Simulation summary

formula & system & method & remark & core-level Ni 2p3/2 binding energy (from the Fermi level, calibrated to one measured line) [eV] \\
\hline
pristine NiSi(010) in the Pnma setting with b as the smallest lattice parameter & surface Ni atom (bonded to 4 Si, and to N of the adsorbate; 0.4 Å above the adsorbate-free surface's top heavy atom) beside reacted N2O (split into N2 (on Ni) and O (on Si)), coverage 0.89 per nm² & PBEsol ΔSCF on r2SCAN+rVV10 geometries & its lab check passed, but had no case like this; the thin slab distorts; the surface is metastable, as it has a lower form; its calibration, in a metal, may not carry over; other products may be lower & 853.08 \\